First-principles data

According to r2SCAN+SOC, antimony at the tin position (site 1 of 4) in monoclinic ordered Sn0.4Si0.6 (Cm) (1 in 12) (remark: doubtful: it includes the strain energy of another functional's geometry) has a substitution energy of 0.7 eV.
At the SevenNet-l3i5 (machine-learned potential) level, ZrTa2C (Cmmm) shows a Voigt–Reuss–Hill shear modulus of 36.89 GPa, a Young's modulus (Voigt–Reuss–Hill average) of 102.0 GPa, a ν_H of 0.383, a longitudinal wave speed c_L in a polycrystal of 4.108 km/s, a polycrystalline shear wave velocity of 1.790 km/s and an elastic Debye temperature θ_D of 235.1 K.